Calculated properties

| compound | case | theory | remark | result |
|---|---|---|---|---|
| CH₂CCHCCH on the (110) surface of molybdenum | - | optB88-vdW//rev-vdW-DF2 | the same calculation in rev-vdW-DF2 missed its lab check | Ead (negative = bound) -5.69 eV; E_form using CH₄ gas and H₂ gas as references 3.55 eV |
| gas-phase silylation reaction SiHCl₃ + Si₂H₆ → SiH₃SiCl₃ + SiH₄ | - | transition-state theory with Eckart tunneling on ωB97M-V//ωB97X-D3(BJ) | not checked against measurements | base-10 logarithm of the high-pressure-limit probability of reaction per collision at 100 °C -42.0; base-10 logarithm of the high-pressure-limit probability of reaction per collision at 200 °C -34.3; base-10 logarithm of the high-pressure-limit probability of reaction per collision at 300 °C -29.3; base-10 logarithm of the high-pressure-limit probability of reaction per collision at 400 °C -25.7 |
| aqueous conversion of [VO2(C6H5O2)(OH)]⁻ (tetrahedral, singlet, ligand bound by 1 phenolic O, protonated at phenolic O) to [VO(C6H4O2)(OH)2(H2O)]⁻ (octahedral, singlet, ligand bound by 2 phenolic O) | balanced by liquid water; ligand, in any protonation state: catecholate | PBE0-D3(BJ)/SMD//B3LYP-D4 with no outer waters | not checked against measurements | ΔG° at 25 °C 21.5 kJ/mol |
| w-Zn₀.₈₃₃Cd₀.₁₆₇O with a 180° domain wall on (101̄0) | inversion domain boundary of zigzag IDB* type, one randomly generated alloy arrangement with 216 sites | PBEsol on r2SCAN+rVV10 geometries | not checked against measurements | domain wall energy 144 mJ/m²; mean energy barrier for one-step propagation of a planar domain wall 227 mJ/m² |
| gas-phase reaction SiH3(SMe) → SiH2 + MeSH | - | transition-state theory on PBE0-D3(BJ) | not checked against measurements; the saddle lies below the separated products | log10 of the HPL rate constant k∞ in s⁻¹ at 200 °C -14.3; log10 of the HPL rate constant k∞ in s⁻¹ at 300 °C -8.8; log10 of the HPL rate constant k∞ in s⁻¹ at 400 °C -4.9 |
| oxygen interstitial (O_i) in a-In-Ga-Zn-O with In:Ga:Zn = 3:1:2 | at a site where it rests at charge 0 as a peroxide ion, with O bonded to Ga at 1.86 Å, In at 2.27 Å, and O bonded to Zn at 2.02 Å, In at 2.32 Å, Fermi level at the conduction band minimum, against ½O2 | r2SCAN | a learned potential made the glass; not checked against measurements, and a related check on crystals missed; one site in one model | ΔEf (charge 0) 0.53 eV; ΔEf (charge -2) -0.26 eV |
| amorphous SiO₂ film surface with an areal OH density of 4.1/nm² | 1,2,4-triazole adsorbed, 1.45 nm² supercell | r2SCAN+rVV10 | one patch of a glass that a learned potential made; the slab has a lower form | Δμ per cell on adsorption (positive for positive end outward) 0.12 e Å; zero-point energy correction to the adsorption energy 0.06 eV; harmonic-limit adsorption entropy at 250 °C, 1 bar -174 J/(mol K) |
| reaction 3 Mo(s) + SiH4(g) → Mo3Si(s) + 2 H2(g) | - | r2SCAN+rVV10//rev-vdW-DF2 | not checked against measurements | ZPE-uncorrected reaction energy (electronic energies only) -1.55 eV; Gibbs free energy of reaction at 200 °C and 1 bar partial pressure of each gas -2.05 eV; Gibbs free energy of reaction at 300 °C and 1 bar partial pressure of each gas -2.14 eV; Gibbs free energy of reaction at 400 °C and 1 bar partial pressure of each gas -2.23 eV |
| CH₂CO on the (0001) surface of cobalt | - | rev-vdW-DF2 | - | shortest C–Co bond length between adsorbate and surface 1.92 Å; shortest O–Co bond length between adsorbate and surface 1.97 Å; longest C–H bond in the adsorbed species 1.12 Å; C–C bond distance in the adsorbate 1.44 Å; adsorbate C–O bond length 1.29 Å |
| AlN(0001), with NH2 on three in four of the top Al atoms and NH3 on the rest | reaction N-H* + MoCl5 → N-MoCl4* + HCl, 1.00 nm² cell, gas at 10 Pa | transition-state theory on optB88-vdW//r2SCAN+rVV10 | not checked against measurements; other bonds change too; the polar slab has an unscreened field | activation energy from the local Arrhenius slope for gaseous product desorption at 250 °C 0.39 eV; log10(k_des/s⁻¹) of the gaseous product at 250 °C 10.7 |
| surface reaction CH₃CH(CH₃)NC(CH₃)O_ads → CH₃C(CH₃)NC(CH₃)O_ads + H_ads on single-crystal Cu(111) | - | r2SCAN+rVV10//rev-vdW-DF2 | the same calculation in rev-vdW-DF2 missed its lab check | reaction barrier measured from the adsorbed reactant 1.39 eV |
| Si–O bond cleavage in Si(OH)₃-OSi(OH)₃ (a cluster model of SiO₂) by H₃PO₄ together with H₃O⁺ in aqueous solution | microsolvated by 3 additional H2O, c(preassociated etchant) = 1 mol/L, competing associative path, not the lowest path found | ωB97M-V/C-PCM//B3LYP-D4 | this method missed its lab check | Gibbs free energy barrier at 25 °C (largest rise from the reactants or any preceding minimum) 65.2 kJ/mol |
| gaseous GaF2I | name: difluoroiodogallium | ωB97M-V without VV10//ωB97X-D3(BJ) | - | electric dipole moment 2.25 D |
| clean (111) surface of iridium | surface Ir atom (bonded to H and 9 Ir; 0.1 Å above the adsorbate-free surface's top heavy atom) beside reacted HCl (split into Cl (on Ir) and H (on Ir)), coverage = 0.98/nm2 | r2SCAN ΔSCF on r2SCAN+rVV10 geometries | other products may be lower | Ir 4f7/2 BE (vs. EF, one-point calibration to experiment) 60.56 eV; Ir 4f7/2 CLS relative to the substrate component -0.25 eV; Ir 4f7/2 XPS shift due to initial-state effects, measured from the substrate's own peak -0.41 eV; final-state (screening) contribution to the Ir 4f7/2 binding energy shift from the substrate line 0.16 eV |
| amorphous Al₂O₃ film surface with an areal OH density of 7.2/nm² | Mo(CO)6 adsorbed on a full inhibitor layer of benzotriazole (bound by benzotriazole + OH* → C6H4N3* + H2O; 3.6 per nm²), 1.11 nm² supercell | optB88-vdW//r2SCAN+rVV10 | not checked against measurements; one patch of a glass that a learned potential made; the slab has a lower form | energy change on adsorption of the intact molecule (negative if bound) -0.76 eV |
| fluorine substituting for oxygen in amorphous indium gallium zinc oxide (In:Ga:Zn = 2:3:1) | original O coordination: 1 Ga at 1.86 Å, 1 Zn at 2.05 Å, 2 In at 2.10 and 2.30 Å, electron chemical potential at the CBM, referred to half a molecule each of F₂ and O₂ | HISS | a learned potential made the glass; not checked against measurements; one site in one model | ΔEf (charge +1) -0.33 eV; ΔEf (charge -1) 1.60 eV |